Simulation summary

| Crystal | Space group | Theory | Result |
|---|---|---|---|
| InNbCl<sub>6</sub> | P312, trigonal | r2SCAN+rVV10 | density 3.13 g/cm³; energy above competing phases 103 meV/atom; cohesive energy 3.61 eV/atom |
| Na2CaOsH6 | R-3 | HSE06 | calculated least direct gap 3.95 eV |